[r²SCAN+rVV10] F-adsorbed InP(110) (θ = 16.3 F/nm², initially adsorbate-free surface), in-plane supercell area: 1.47 nm2 (remark: a rebuilt layer, which a real surface needn't reach): initial mean Bader charge on lifted surface P with 3 bonds to added F = -0.82 e, final mean Bader charge on lifted surface P with 3 bonds to added F = 2.55 e, mean d(P–In) of intact back bonds before modification (lifted surface P bearing 3 added F) = 2.509 Å, mean interatomic distance r(P–In) in the modified structure for intact back bonds of outward-displaced surface P coordinated by 3 added F = 2.797 Å
[r²SCAN+rVV10] initially bare Al(110), after adsorbing 4.4 F per nm², 0.90 nm² cell (remark: a rebuilt layer, which a real surface needn't reach): initial mean Bader charge on lifted surface Al with 4 bonds to added F = -0.07 e, final mean Bader charge on lifted surface Al with 4 bonds to added F = 2.62 e
[r²SCAN+rVV10] initially pristine α-Al₂O₃(0001) with HF adsorbed at 15.3 nm⁻², in-plane supercell area: 1.37 nm2 (remark: a rebuilt layer, which a real surface needn't reach): average Bader charge, before surface modification, on surface O atoms that receive 1 added H = -1.72 e, Q_Bader (mean, after modification) of surface O bonded to 1 added H = -1.52 e, mean O–Al back-bond length before modification, for back bonds that stay intact, surface O bonded to 1 of the added H = 1.848 Å, mean O–Al back-bond length after modification, intact back bonds of surface O bonded to 1 added H = 1.905 Å
[r²SCAN+rVV10] initially bare monoclinic ZrO2(-111), after replacing 1.5 O per nm² by 2 Br each, 1.33 nm² cell: average Bader charge, before surface modification, on surface Zr atoms that receive 1 added Br = 2.65 e, Q_Bader (mean, after modification) of surface Zr bonded to 1 added Br = 2.63 e, mean Zr–O back-bond length before modification, for back bonds that stay intact, surface Zr bonded to 1 of the added Br = 2.169 Å, mean Zr–O back-bond length after modification, intact back bonds of surface Zr bonded to 1 added Br = 2.155 Å
[r²SCAN+rVV10] initially bare Ru(10-10), after adsorbing 8.7 O per nm², 0.92 nm² cell (remark: r2SCAN+rVV10's magnetism here may be an artefact): average Bader charge, before surface modification, on surface Ru atoms that receive 1 added O = -0.03 e, Q_Bader (mean, after modification) of surface Ru bonded to 1 added O = 0.26 e, ⟨d(Ru–Ru)⟩ of the intact back bonds before modification for surface Ru bonded to 1 of the added O atoms = 2.642 Å, average length of the unbroken Ru–Ru back bonds after surface modification, for surface Ru atoms with 1 added O attached = 2.648 Å
[r²SCAN+rVV10] AlN(10-10), with one OH on each top Al and one H on each top N, after adsorbing 6.5 HCl per nm², in-plane supercell area: 0.93 nm2 (remark: a rebuilt layer, which a real surface needn't reach; the starting surface has a lower form): average Bader charge, before surface modification, on surface Al atoms that receive 1 added Cl = 2.52 e, Q_Bader (mean, after modification) of surface Al bonded to 1 added Cl = 2.51 e, mean Al–N back-bond length before modification, for back bonds that stay intact, surface Al bonded to 1 of the added Cl = 1.892 Å, mean Al–N back-bond length after modification, intact back bonds of surface Al bonded to 1 added Cl = 1.889 Å
[r²SCAN+rVV10] initially bare amorphous HfO2, after replacing 5.0 O per nm² by S, 1.20 nm² cell (remark: a rebuilt layer, which a real surface needn't reach; one patch of a glass that a learned potential made): average Bader charge, before surface modification, on surface Hf atoms that receive 1 added S = 2.67 e, Q_Bader (mean, after modification) of surface Hf bonded to 1 added S = 2.59 e, mean Hf–O back-bond length before modification, for back bonds that stay intact, surface Hf bonded to 1 of the added S = 2.130 Å, mean Hf–O back-bond length after modification, intact back bonds of surface Hf bonded to 1 added S = 2.128 Å
[r²SCAN+rVV10] GaN(0001) with 75% of the surface Ga atoms terminated by OH and 25% by H₂O, after adsorption of 5.7 HF/nm², in-plane supercell area: 1.05 nm2 (remark: a rebuilt layer, which a real surface needn't reach; the polar slab has an unscreened field; the starting surface has a lower form): initial mean Bader charge on lifted surface N with 1 bonds to added H = -1.65 e, final mean Bader charge on lifted surface N with 1 bonds to added H = -1.32 e, mean d(N–Ga) of intact back bonds before modification (lifted surface N bearing 1 added H) = 1.947 Å, mean interatomic distance r(N–Ga) in the modified structure for intact back bonds of outward-displaced surface N coordinated by 1 added H = 1.953 Å
[r²SCAN+rVV10] originally pristine β-phase Si₃N₄(101̄0) surface that has adsorbed 4.5 HCl per square nanometer, in-plane supercell area: 1.32 nm2 (remark: a rebuilt layer, which a real surface needn't reach): average Bader charge, before surface modification, on surface N atoms that receive 1 added H = -2.28 e, Q_Bader (mean, after modification) of surface N bonded to 1 added H = -2.00 e, mean N–Si back-bond length before modification, for back bonds that stay intact, surface N bonded to 1 of the added H = 1.614 Å, mean N–Si back-bond length after modification, intact back bonds of surface N bonded to 1 added H = 1.707 Å
[r²SCAN+rVV10] Si₀.₅Ge₀.₅(100)-(2×1) surface with one Cl on each dimer atom, after F has replaced 6.5 Cl per nm², in-plane supercell area: 1.23 nm2 (remark: a rebuilt layer, which a real surface needn't reach; one random arrangement of the alloy): average Bader charge, before surface modification, on surface Si atoms that receive 2 added F = 0.89 e, average length of intact back bonds to Ge and Si before modification, for surface Si that bonds to 2 added F = 2.364 Å, average length of intact back bonds to Ge and Si after modification, for surface Si bonded to 2 added F = 2.354 Å
[r²SCAN+rVV10] reconstructed fluorinated rutile TiO₂(110) surface bearing both bridging and terminal F, with 7.0 HF adsorbed per nm², in-plane supercell area: 1.15 nm2 (remark: a rebuilt layer, which a real surface needn't reach; sensitive to the slab's thickness): initial mean Bader charge on lifted surface O with 2 bonds to added H = -1.18 e, final mean Bader charge on lifted surface O with 2 bonds to added H = -1.22 e, mean d(O–Ti) of intact back bonds before modification (lifted surface O bearing 2 added H) = 1.922 Å, mean interatomic distance r(O–Ti) in the modified structure for intact back bonds of outward-displaced surface O coordinated by 2 added H = 2.083 Å
[r²SCAN+rVV10] hydroxylated (0001) surface of wurtzite ZnO, bearing 5.6 bridging OH per nm², after uptake of 0.9 HF per nm², in-plane supercell area: 1.08 nm2 (remark: a rebuilt layer, which a real surface needn't reach; the polar slab has an unscreened field): average Bader charge, before surface modification, on surface Zn atoms that receive 1 added F = 1.32 e, Q_Bader (mean, after modification) of surface Zn bonded to 1 added F = 1.34 e, mean Zn–O back-bond length before modification, for back bonds that stay intact, surface Zn bonded to 1 of the added F = 2.026 Å, mean Zn–O back-bond length after modification, intact back bonds of surface Zn bonded to 1 added F = 2.020 Å
[r²SCAN+rVV10] initially bare a-InGaZnO₄ after replacement of 0.9 O/nm² with F (2 F per O replaced), in-plane supercell area: 1.16 nm2 (remark: one patch of a glass that a learned potential made): average Bader charge, before surface modification, on surface Zn atoms that receive 1 added F = 1.28 e, Q_Bader (mean, after modification) of surface Zn bonded to 1 added F = 1.33 e, mean Zn–O back-bond length before modification, for back bonds that stay intact, surface Zn bonded to 1 of the added F = 1.905 Å, mean Zn–O back-bond length after modification, intact back bonds of surface Zn bonded to 1 added F = 1.944 Å
[r²SCAN+rVV10] rearranged fluorinated β-Ga₂O₃(010) surface (terminal and bridging F) at an adsorbed HF coverage of 2.9 nm⁻², in-plane supercell area: 1.37 nm2 (remark: a rebuilt layer, which a real surface needn't reach): initial mean Bader charge on lifted surface O with 2 bonds to added H = -1.31 e, final mean Bader charge on lifted surface O with 2 bonds to added H = -1.21 e, mean d(O–Ga) of intact back bonds before modification (lifted surface O bearing 2 added H) = 1.862 Å, mean interatomic distance r(O–Ga) in the modified structure for intact back bonds of outward-displaced surface O coordinated by 2 added H = 1.926 Å
[r²SCAN+rVV10] Cl-adsorbed NiAl(110) (θ = 4.3 Cl/nm², initially adsorbate-free surface), in-plane supercell area: 0.92 nm2: average Bader charge, before surface modification, on surface Al atoms that receive 1 added Cl = 1.51 e, Q_Bader (mean, after modification) of surface Al bonded to 1 added Cl = 1.86 e, mean Al–Ni back-bond length before modification, for back bonds that stay intact, surface Al bonded to 1 of the added Cl = 2.508 Å, mean Al–Ni back-bond length after modification, intact back bonds of surface Al bonded to 1 added Cl = 2.495 Å
[r²SCAN+rVV10] initially clean, siloxane-terminated α-quartz SiO₂(0001) with 7.0 O/nm² replaced by F (2 F per O), in-plane supercell area: 1.44 nm2 (remark: a rebuilt layer, which a real surface needn't reach): initial mean Bader charge on lifted surface Si with 3 bonds to added F = 3.35 e, final mean Bader charge on lifted surface Si with 3 bonds to added F = 3.39 e, mean d(Si–O) of intact back bonds before modification (lifted surface Si bearing 3 added F) = 1.600 Å, mean interatomic distance r(Si–O) in the modified structure for intact back bonds of outward-displaced surface Si coordinated by 3 added F = 1.594 Å